Calculated properties

HSE06 hybrid DFT predicts that Nb₂MgO₄ [Pnnm, orthorhombic] has a calculated energy gap of 2.17 eV.
HSE06 hybrid DFT gives Au3AsS3 [R3c] a calculated energy gap of 2.23 eV.